First-principles data

[HSE06] Cd3InGa2As3S3 (Pmm2), carriers: holes: smallest principal hole effective mass (HSE06) = 0.10 mₑ, assured hole density-of-states effective mass (HSE06) = 0.78 mₑ, p-type Fermi surface complexity factor calculated with the HSE06 hybrid functional = 5.0, assured HSE06 complexity factor for holes = 5.0, min[E_VB1(k) − E_VB2(k)] for the top two valence bands near the VBM (HSE06) = 0.39 eV
[HSE06] In4S3 (Pnnm), carriers: holes: smallest principal hole effective mass (HSE06) = 0.20 mₑ, HSE06 hole effective mass along the heaviest direction = 1.60 mₑ, assured hole density-of-states effective mass (HSE06) = 0.53 mₑ, p-type Fermi surface complexity factor calculated with the HSE06 hybrid functional = 1.7, assured HSE06 complexity factor for holes = 1.7, min[E_VB1(k) − E_VB2(k)] for the top two valence bands near the VBM (HSE06) = 0.06 eV
[HSE06] BaLaAgO2 (Cmcm), carriers: holes: smallest principal hole effective mass (HSE06) = 0.19 mₑ, HSE06 hole effective mass along the heaviest direction = 38.28 mₑ, assured hole density-of-states effective mass (HSE06) = 0.79 mₑ, p-type Fermi surface complexity factor calculated with the HSE06 hybrid functional = 4.7, assured HSE06 complexity factor for holes = 3.8, min[E_VB1(k) − E_VB2(k)] for the top two valence bands near the VBM (HSE06) = 2.17 eV
[HSE06] CaHfS3 (Pnma), carriers: holes: smallest principal hole effective mass (HSE06) = 0.25 mₑ, HSE06 hole effective mass along the heaviest direction = 0.98 mₑ, assured hole density-of-states effective mass (HSE06) = 0.51 mₑ, p-type Fermi surface complexity factor calculated with the HSE06 hybrid functional = 1.1, assured HSE06 complexity factor for holes = 1.1, min[E_VB1(k) − E_VB2(k)] for the top two valence bands near the VBM (HSE06) = 0.08 eV
[HSE06] Cd7Ga3Sb3S7 (Pmm2), carriers: holes: smallest principal hole effective mass (HSE06) = 0.09 mₑ, assured hole density-of-states effective mass (HSE06) = 0.46 mₑ, p-type Fermi surface complexity factor calculated with the HSE06 hybrid functional = 2.8, assured HSE06 complexity factor for holes = 2.8, min[E_VB1(k) − E_VB2(k)] for the top two valence bands near the VBM (HSE06) = 0.61 eV